Computed values

transition-state theory on rev-vdW-DF2//r2SCAN+rVV10 run on pristine (100) surface of TiN, tetrakis(dimethylamido)molybdenum adsorbed on a full inhibitor layer of butanethiol (bound by BuSH → C4H9S* + ½ H2; 5.6 per nm²), less one molecule per cell,, 1.78 nm² cell, gas at 10 Pa (remark: not checked against measurements; its electronic state is in doubt; the reference layer relaxed to a lower form; with estimated vibrations) finished: log10 of the equilibrium fractional coverage by the intact molecule, ignoring reactions (250 °C) = -9.2